## 2H-aluminium nitride, aluminum-site chromium, M_tot = 2 μ_B at q = +1, M_tot = 3 μ_B at q = 0
DD-r2SCAN results
remark: from an extrapolated curve; such barriers missed their lab check, and real ones can be far lower
classical capture barrier from the configuration-coordinate curves (electron capture at charge +1): 2.41 eV

## ordered In0.125Al0.875N (Cm, monoclinic), interstitial platinum, ordered alloy
DD-RSH-CAM results
remark: a lower state may be missing; spin-orbit coupling matters here, and is left out; less sure for a partly filled d or f shell; a charge may not be stable; this method missed its lab check
transition level above valence band (+4/+3): 0.97 eV
transition level below conduction band (+4/+3): 4.25 eV
transition level above valence band (+3/+2): 1.11 eV
transition level below conduction band (+3/+2): 4.11 eV
transition level above valence band (+2/+1): 1.26 eV
transition level below conduction band (+2/+1): 3.96 eV

## HfC (hafnium(IV) carbide) (Fm-3m, cubic), hafnium-site scandium, rich limits from the elemental reference phases or the onset of spontaneous vacancy formation, neglecting secondary compound phases
optB86b-vdW on r2SCAN geometries results
remark: not checked against measurements
solution energy (Hf-rich, Sc from bulk Sc): 0.30 eV
solution energy (C-rich, Sc from bulk Sc): -1.12 eV

## monoclinic zirconium(IV) oxide (P21/c, monoclinic), pair made of zirconium-site hafnium and zirconium-site tantalum, charge +1, atom: Hf with 7 O at 2.05 to 2.29 Å, part of the defect
r²SCAN results
Bader charge of Hf (ground state): 2.66 e

## Ni(CH2CHCH2)Cp adsorbed on Al-terminated Ni2Al3(10-11)
RPBE//rev-vdW-DF2 results
remark: the same calculation in rev-vdW-DF2 missed its lab check
formation energy (against Ni(CH2CHCH2)Cp(g)): -0.37 eV
formation energy (against Ni(s), CH4(g) and H2(g)): 10.26 eV

## amorphous In-Ga oxide (In:Ga = 1:5), Ga atom (neighbours O at 1.89, 1.91, 1.93, 1.99 and 2.09 Å; nearest metal Ga at 2.94 Å; 4.52 Å from the defect) at an O vacancy holding one H (charge 0; as H on metal; the missing O was bonded to 3 Ga; nearest metals Ga at 1.8 Å, Ga at 2.1 Å, Ga at 2.1 Å, In at 3.2 Å and Ga at 3.4 Å)
r²SCAN results
remark: a learned potential made the glass; it may ionize in a larger cell; this form is never the stable one in HSE06
net s spin on the atom (in its PAW sphere): 0.007 electrons
net p spin on the atom (in its PAW sphere): 0.005 electrons
net d spin on the atom (in its PAW sphere): 0.001 electrons

## N dangling bond (backed by two Si) with O in place of the N near the interface of nitrided SiO2 on Si(110), located in Si, interface 2 at a distance of 0.2 Å
r²SCAN results
remark: one site in one model; shallow levels aren't counted
stable charge across the gap of Si: 0.00 e

## amorphous Ga2O3, O atom (neighbours Ga at 1.83 Å (which has 4 O), Ga at 1.85 Å (5 O), Ga at 1.89 Å (5 O)), defect-free, quenched sample 7, 1 eV broadening, energy scale calibrated to ZnO's measured peak
r2SCAN with half a core hole results
remark: not checked against measurements; a learned potential made the glass
peak cross-section of the O K-edge absorption (1st of 4 peaks): 0.76 Mb
peak cross-section of the O K-edge absorption (2nd of 4 peaks): 1.09 Mb
peak cross-section of the O K-edge absorption (3rd of 4 peaks): 0.80 Mb
peak cross-section of the O K-edge absorption (4th of 4 peaks): 0.65 Mb

## HCHO* → CH2* + O* on acac-precovered Ir(111) (3.1 acac/nm²), 1.61 nm² cell, acac: acetylacetonate
harmonic transition-state theory on RPBE//rev-vdW-DF2 results
remark: the layer has a lower arrangement that the search missed; the barrier may be too high, as the path starts above the reactants' lowest state; the search may have missed a lower arrangement of the layer
log10 of the reaction probability per collision from the gas (300 °C, if the layer doesn't block it): -23.4

## a-GaZnO (Ga:Zn = 1:2), O atom (neighbours Ga at 1.86 Å (which has 4 O), Ga at 1.88 Å (4 O), Zn at 2.02 Å (4 O); 3.78 Å from the defect) at an O vacancy (charge 0; the missing O was bonded to 1 Ga and 2 Zn; nearest metals Zn at 1.4 Å, Ga at 1.5 Å, Zn at 2.2 Å, Ga at 3.2 Å and Ga at 3.5 Å), convolved with a 1 eV broadening function, energies calibrated on the observed peak of ZnO
r2SCAN with half a core hole results
remark: not checked against measurements; a learned potential made the glass
peak cross-section of the O K-edge absorption (1st of 2 peaks): 1.14 Mb
peak cross-section of the O K-edge absorption (2nd of 2 peaks): 0.45 Mb

## a-InZnO (In:Zn = 1:1), O atom (bonded to 3 In and 1 Zn; 3.11 Å from the defect) at an O vacancy with one H 2.2 Å away (charge -1; as H on metal; the missing O was bonded to 2 In and 1 Zn; the metals nearest to the vacant site are Zn at 1.7 Å, In at 1.7 Å, In at 1.9 Å, Zn at 3.1 Å and Zn at 3.5 Å)
HSE06 on r2SCAN geometries results
remark: such values missed their lab check; a learned potential made the glass; it may ionize in a larger cell; metals trap two of the electrons, and in HSE06 such forms are almost never as stable as charge +1
quadrupole coupling C_Q of ¹⁷O: -2.05 MHz

## the reaction (CH3)3CNH2* → CH3C(CH2)(CH3)NH2* + H* on Rh(111) precovered with 1.9 (EtCp) per nm², 1.57 nm² cell
rev-vdW-DF2 results
C-H distance in the transition state (breaking bond): 1.54 Å
magnitude of the transition state's imaginary frequency (rigid slab): 949 cm-1
net Bader charge on the adsorbate in the transition state: 0.06 e
zero-point correction to the forward barrier: -0.14 eV

## an O vacancy near the interface of amorphous Al2O3 on ZnO(11-20), 1.3 Å into the amorphous Al2O3 from interface 2, at a site bonded to 2 Al + 1 Zn, Fermi level at the VBM of ZnO, against O2 molecules
HISS results
remark: one site in one model; not checked against measurements
formation energy (charge 0): 5.87 eV

## reaction 2 Ni(iPr-amd)2(g) + SiCl4(g) + 8 H2(g) → Ni2Si(s) + 4 CH3CH(CH3)NCHCH3(g) + 4 CH3CHCH2(g) + 4 HCl(g) + 4 NH3(g), iPr-amd: N,N'-diisopropylacetamidinate
r2SCAN+rVV10//rev-vdW-DF2 results
remark: this method missed its lab check, putting depositions too far uphill
electronic reaction energy: 1.03 eV
reaction free energy with each gas at 1 bar (200 °C): -3.96 eV
reaction free energy with each gas at 1 bar (300 °C): -5.09 eV
reaction free energy with each gas at 1 bar (400 °C): -6.18 eV

## tetragonal strontium titanium trioxide (I4/mcm, tetragonal), pair made of titanium-site magnesium and interstitial hydrogen, charge 0, spin 1/2, about C1 symmetry, nucleus: Mg with 6 O at 1.96 to 2.09 Å and 1 H at 2.00 Å, part of the defect, 2.05 Å from the atom with the most spin
r2SCAN on HSE06 geometries results
remark: this charge is never the stable one; some of the distortion may be the host's own; the isotropic part lacks core polarization
isotropic ²⁵Mg hyperfine coupling a: 1.82 MHz
axial ²⁵Mg hyperfine coupling b (A∥ = a + 2b): -0.18 MHz

## Mo (molybdenum) (Im-3m, cubic), complex of an interstitial C atom and a substitutional P_Mo defect, supercell: 108 sites, separation: 1.76 Å, shared host neighbors: none, Mo neighbors of C: 5
RPBE on rescaled r2SCAN geometries results
remark: not checked against measurements; the interaction reaches far, so further shells and periodic images may matter
binding energy (positive if they attract): 0.801 eV

## CH3CHOH* on Ru(0001) bearing 1.9 pre-adsorbed 1,3-cyclohexadiene (chd) molecules per nm², 1.59 nm² cell, chd: 1,3-cyclohexadiene
optB88-vdW//rev-vdW-DF2 results
remark: the same calculation in rev-vdW-DF2 missed its lab check on clean surfaces
formation energy (against CH4(g), H2O(g) and H2(g)): 1.25 eV

## HCl adsorbed on RuAl(110) exposing both Al and Ru atoms
RPBE//rev-vdW-DF2 results
remark: the same calculation in rev-vdW-DF2 missed its lab check
adsorption energy (negative if bound): 0.01 eV

## α-cristobalite SiO2(101) surface with 4.9 single silanols/nm², etch step (*O)3SiF + HCl(g) + NH3(g) → (*O)2SiClF + *OH + NH3(g) (HCl breaking the Si-O back bond, with NH3 as the proton's relay), computational cell spanning 1.63 nm² in the surface plane
HSE06-D3(BJ)//r2SCAN+rVV10 with a ωB97M-V cluster correction results
remark: not checked against measurements; a better way to the gas may need less; the product is barely a minimum
desorption energy of the gaseous product: 0.51 eV

## SiHI2(ads) on CoSi2(111) (Si-term., 1.8 PF3/nm² preadsorbed), 1.12 nm² of surface per periodic cell
rev-vdW-DF2 results
remark: this method missed its lab check on clean surfaces; an adsorbed state may be short-lived
change in adsorption energy from the clean surface (positive if weaker): -0.02 eV

## elementary step SiHCl3* → SiHCl2* + Cl* on the Cl-precovered (8.9 per nm²) Si-terminated Mo3Si(110) surface, 1.35 nm² of surface per periodic cell
optB88-vdW//rev-vdW-DF2 results
remark: the same calculation in rev-vdW-DF2 missed its lab check on clean surfaces' barriers; the saddle has no imaginary mode on a rigid slab; the surface itself rearranges; the layer rearranges into a higher form than its reference, and a lower one may exist; DFT didn't follow the whole path; the saddle is mainly another motion than the bond's breaking; it binds differently on the clean surface; the clean surface's value is doubtful
energy of the transition state less that on the clean surface, both relative to the gas: 3.57 eV

## HfSiO4 (hafnium(IV) silicate) (I41/amd, tetragonal), hafnium-site bismuth, charge 0, spin 1/2, about D2d symmetry, nucleus: Hf with 8 O at 2.10 to 2.29 Å, 3.65 Å from the atom with the most spin, mean of 4 alike
r2SCAN on HSE06 geometries results
net spin on the atom (in its Voronoi cell): -0.002 electrons

## bare zinc-blende ZnS(110), etch step HF(g) → F (on 1 Zn) + H (on 1 S), with the surface's Zn-S parted (HF splitting its H-F bond, starting over Zn and S), simulation cell with a 1.22 nm² cross-section parallel to the surface
RPBE//r2SCAN+rVV10 results
remark: not checked against measurements
activation barrier (from the adsorbed state): 0.85 eV
transition-state energy (relative to the separated reactants): 0.61 eV

## trigonal Te (P3121), F on Te's site, with the pure elements as reservoirs
HSE06 results
remark: an unsure finite-size correction; not checked against measurements
formation energy with Fermi level in mid gap: -1.54 eV